{"compound": "Ti2ZrHfSe8", "space_group": "Pmm2", "system": "shear strain of +5.4% between the [100] and [010] directions", "method": "HSEsol", "theoretical smallest direct gap [eV]": 0.629}
{"compound": "ScCuF4", "space_group": "Cmmm", "system": "at 1 GPa", "method": "GGA-PBE", "theoretical smallest direct gap [eV]": 0.983}